Calculated properties

A substitutional Cl impurity at the O site in tetragonal Cs₃IrO₄ [I4/mmm] (1/16 substitution) was studied in MACE-MPA-0 (machine-learned potential), where its ΔE_sub equals -0.11 eV.
Within r2SCAN+rVV10, a substitutional Bi impurity at the Cd site (next to 3 S and 1 Se) in triclinic ordered Mg₀.₂₅Cd₀.₇₅S₀.₇₅Se₀.₂₅ [P1] (1/12 substitution) is found to have a ΔE_sub of 2.39 eV.
A substitutional Pr impurity at the La site (site 1 of 2) in alpha-La₂W₂O₉ (1/4 substitution) was studied in r2SCAN (remark: doubtful: it includes the strain energy of another functional's geometry), where its ΔE_sub equals 0.18 eV.
Within SevenNet-l3i5 (machine-learned potential), a substitutional Zn impurity at the Au site (site 2 of 2) in hexagonal SrAuAs [P-6m2] (1/12 substitution) is found to have a ΔE_sub of 0.15 eV.
Al substituting for Si (site 2 of 3) in SrSi6 [Cmcm] (1 in 36) was studied in PBEsol, where its ΔE_sub equals -0.03 eV.
Within SevenNet-l3i5 (machine-learned potential), Bi substituting for Se (next to 3 In and 1 Mg) in MgMnIn4Se8 [R3m] (1 in 16) (remark: not the ground state) is found to have a ΔE_sub of 1.83 eV.
A substitutional Hf impurity at the Zr site in tetragonal YZrCo₂ [P4/mmm] (1/8 substitution) was studied in HSE06 (remark: doubtful: it includes the strain energy of another functional's geometry), where its ΔE_sub equals 0.00 eV.
Within vdW-DF-cx, Sn substituting for Ge (site 5 of 5) in Ge13Si [R3] (1 in 52) (remark: doubtful: it includes the strain energy of another functional's geometry) is found to have a ΔE_sub of 0.22 eV.
A substitutional S impurity at the As site in monoclinic K₃BAs₂ [C2/c] (1/8 substitution) was studied in r2SCAN+D3(BJ)-ATM (remark: doubtful: it includes the strain energy of another functional's geometry), where its ΔE_sub equals -0.49 eV.
Within PBEsol, a substitutional N impurity at the S site in rhombohedral Sc₂GeS [R-3m] (1/7 substitution) is found to have a ΔE_sub of 1.33 eV.
A substitutional Mo impurity at the vanadium site in trigonal Zr₂VCN₂ [P3m1] (1/4 substitution) was studied in MACE-MPA-0 (machine-learned potential), where its ΔE_sub equals 0.50 eV.
A substitutional Ge impurity at the Ir site in trigonal IrSn [P-3m1] (1/18 substitution) was studied in PET-OMAD-S (machine-learned potential), where its ΔE_sub equals 0.36 eV.
Within r2SCAN, a substitutional Re impurity at the Mn site in cubic Mn₃Co₈Si₅ [Pm-3m] (1/6 substitution) is found to have a ΔE_sub of 1.82 eV.
Within BEEF-vdW, Te substituting for Br in LiBr [P42/mnm] (1 in 16) (remark: doubtful: it includes the strain energy of another functional's geometry) is found to have a ΔE_sub of 3.22 eV.
Within BEEF-vdW, a substitutional Sb impurity at the Bi site in monoclinic Ba₂In₂Bi₂P [C2/m] (1/8 substitution) (remark: doubtful: it includes the strain energy of another functional's geometry) is found to have a ΔE_sub of -0.07 eV.
Within r2SCAN, P substituting for Te (site 1 of 2) in Y8CuAs3Te4 [R-3m] (1 in 8) is found to have a ΔE_sub of 0.00 eV.
A substitutional Sn impurity at the Pb site in cubic Pb₂AlNbO₆ [Fm-3m] (1/8 substitution) was studied in vdW-DF3-opt2 (remark: doubtful: it includes the strain energy of another functional's geometry), where its ΔE_sub equals 0.42 eV.
A substitutional Hg impurity at the Au site in monoclinic ordered K₁.₅Na₀.₅AuSb [Pm] (1/8 substitution) was studied in rev-vdW-DF2 (remark: doubtful: it includes the strain energy of another functional's geometry), where its ΔE_sub equals 0.73 eV.
Within r2SCAN+D3(BJ), a substitutional Cd impurity at the Nb site in trigonal niobium monosulfide [P3m1] (1/18 substitution) is found to have a ΔE_sub of 2.47 eV.
Bi substituting for Te (site 5 of 5) in Be3Zn3SeTe5 [P3m1] (1 in 15) was studied in LDA (remark: doubtful: it includes the strain energy of another functional's geometry), where its ΔE_sub equals 1.66 eV.
Within MACE-MPA-0 (machine-learned potential), a substitutional Mg impurity at the Bi site in orthorhombic AuBiOS [Cmme] (1/8 substitution) is found to have a ΔE_sub of -2.26 eV.
Within WC, a substitutional Cd impurity at the Rh site in hexagonal WRh₃ [P6₃/mmc] (1/18 substitution) (remark: doubtful: it includes the strain energy of another functional's geometry) is found to have a ΔE_sub of 1.63 eV.
A substitutional Zn impurity at the Mo site in gamma-molybdenum monocarbide (1/18 substitution) was studied in PBEsol, where its ΔE_sub equals 4.34 eV.
Within HSE06, a substitutional Pd impurity at the Ni site in orthorhombic La₄Pt₃Ni [Pmm2] (1/4 substitution) (remark: doubtful: it includes the strain energy of another functional's geometry) is found to have a ΔE_sub of -1.35 eV.